Computed values

* hafnium(IV) chloride in C2/c: r2SCAN+rVV10 electron effective mass for density of states calculations 4.1 m0, electron effective density of states (Nc) at 300 K 2.1e+20 cm⁻³, energy separation to the next conduction band 0.00 eV, hole effective mass 2.4 m0, mh* (DOS) 2.9 m0, Nv at 300 K 1.2e+20 cm⁻³
* CsTb(CO3)2 in C2/c: DFT-r2SCAN electron effective mass for density of states calculations 1.2 m0, electron effective density of states (Nc) at 300 K 3.2e+19 cm⁻³, energy separation to the next conduction band 0.24 eV, hole effective mass 3.5 m0, mh* (DOS) 5.9 m0, Nv at 300 K 3.6e+20 cm⁻³